Computed values

Calculations on Ca on Zr's site next to Ti on Zr's site in monoclinic ZrO2 (P21/c) (charge -1, spin 1/2, about C1 symmetry, nucleus: Zr with 7 O at 1.99 to 2.35 Å, 2.19 Å from the atom with the most spin) with DD-PBE0 on HSE06 geometries (remark: this charge is never the stable one) yield a ⁹¹Zr nuclear quadrupole coupling constant (NQCC) of -39.7 MHz and a local spin population from Voronoi analysis of -0.015 electrons.

Calculations on interstitial lithium atom at a pure-edge Lomer dislocation in C (Fd-3m, no. 227) (Burgers vector 1/2⟨110⟩, line along ⟨110⟩, glide plane (001), core structure: 5/7 ring, one defect per 10.1 Å of line) with r²SCAN (remark: the crystal between the cell's cores is strongly sheared) yield a nearest-neighbor distance of Li at the dislocation core, charge state 0 of 1.79 Å, a Löwdin charge on Li at the dislocation core in charge state 0 of 0.79 e, a Hirshfeld-projected atomic moment of lithium at the dislocation core for defect charge 0 of 0.02 μB, a lowest-energy site to core center distance (q = 0) of 0.4 Å and an excess Voronoi volume of its most stable site in the clean dislocation core, for charge state 0 of 15.4 %.